Computed values

Zn2SeS (Pmn21), (100) surface, 7.8 Å film
functional: PBE
electron affinity: 3.2 eV

B<sub>6</sub>N<sub>3</sub>AsP<sub>2</sub> (P31m, no. 157)
functional: PBEsol
ΔE<sub>f</sub>: -0.2 eV/atom

Sn<sub>2</sub>Si<sub>3</sub>C<sub>4</sub>Ge (Cm, no. 8), neutral antisite germanium on the carbon sublattice (GeC) (site 3 of 4), 30-atom cell, from the pure elements
functional: r2SCAN+rVV10+SOC
remark: doubtful: it includes the strain energy of another functional's geometry
defect formation enthalpy ΔH<sub>f</sub>: 0.0 eV

TiNbCN (I-4m2, no. 119), neutral nitrogen vacancy (VN) (next to 2 Nb and 4 Ti), 32-atom cell, from the pure elements
functional: PBEsol
defect formation enthalpy ΔH<sub>f</sub>: 2.4 eV